First-principles data

Rh4MgSr2P3 in No. 115 by r²SCAN -> formation energy -0.91 eV/atom
AgLa5S8 in No. 82 by r²SCAN -> closest Ag–S contact distance 2.87 Å, closest La–S contact distance 2.88 Å